## K3P6N11 (space group P4_132), Si(N), defect on 12d at 0.12, 0.2, 0.45, atomic chemical potentials from the phases the material would decompose to
r2SCAN with HSE06 band edges results
defect formation energy of the +3 charge state for EF at the valence band edge: 3.51 eV
defect formation energy of the +2 charge state for EF at the valence band edge: 3.47 eV
defect formation energy of the +1 charge state for EF at the valence band edge: 3.74 eV
defect formation energy of the 0 charge state for EF at the valence band edge: 4.82 eV
defect formation energy of the -1 charge state for EF at the valence band edge: 7.62 eV

## Si2ON2 (space group Cmc21), As on N's site, in the growth that favours it most
r2SCAN with HSE06 band edges results
remark: further charges may be stable
defect formation energy of the +3 charge state for EF at the valence band edge: 1.92 eV
defect formation energy of the +1 charge state for EF at the valence band edge: 2.03 eV
defect formation energy of the 0 charge state for EF at the valence band edge: 3.04 eV
defect formation energy of the -1 charge state for EF at the valence band edge: 9.10 eV
defect formation energy of the -2 charge state for EF at the valence band edge: 14.20 eV